{"compound": "amorphous In-Ga-Zn oxide (In:Ga:Zn = 1:2:1)", "system": "36 Ga atoms, defect-free, quenched sample 5", "method": "DFT-r2SCAN", "remark": "not checked against measurements; a learned potential made the glass", "mean initial-state Ga 1s binding-energy shift (of the 27 bonded to 4 O, relative to the mean of all) [eV]": 0.06, "mean initial-state Ga 1s binding-energy shift (of the 9 bonded to 5 O, relative to the mean of all) [eV]": -0.18}
{"compound": "non-crystalline In–Ga–Zn oxide with [In]:[Ga]:[Zn] = 1:4:1", "system": "48 Ga atoms, pristine, quenched model 3", "method": "DFT-r2SCAN", "remark": "not checked against measurements; a learned potential made the glass", "mean initial-state Ga 1s binding-energy shift (of the 31 bonded to 4 O, relative to the mean of all) [eV]": 0.04, "mean initial-state Ga 1s binding-energy shift (of the 16 bonded to 5 O, relative to the mean of all) [eV]": -0.04}
{"compound": "amorphous InGaO_x (In/Ga = 2/1)", "system": "24 Ga atoms, pristine, quenched model 5", "method": "DFT-r2SCAN", "remark": "not checked against measurements; a learned potential made the glass", "mean initial-state Ga 1s binding-energy shift (of the 10 bonded to 4 O, relative to the mean of all) [eV]": 0.15, "mean initial-state Ga 1s binding-energy shift (of the 13 bonded to 5 O, relative to the mean of all) [eV]": -0.08}
{"compound": "amorphous Ga-Zn oxide (Ga:Zn = 1:1)", "system": "36 Ga atoms, defect-free, quenched sample 3", "method": "DFT-r2SCAN", "remark": "not checked against measurements; a learned potential made the glass", "mean initial-state Ga 1s binding-energy shift (of the 28 bonded to 4 O, relative to the mean of all) [eV]": 0.01, "mean initial-state Ga 1s binding-energy shift (of the 8 bonded to 5 O, relative to the mean of all) [eV]": -0.03}